Calculations on trigonal PbGaIO$_{6}$ (space group P312) with r²SCAN+rVV10 yield an orientationally averaged effective hole mass (harmonic average) of 0.640 m₀.
With HISS, we obtain for a free-standing 2D crystal of monoclinic TaOI$_{2}$ (space group C2/m) (thickness 1 layer) (remark: doubtful) an orientationally averaged effective hole mass (harmonic average) of 1.338 m₀.